Within GW (G₀W₀@PBE), zinc-blende InP (space group F-43m) (+2% uniaxial strain along [111], other dimensions held) is found to have a theoretical band gap of 1.01 eV. Experimentally, InP (F-43m) has a band gap of 1.3 eV (p-type).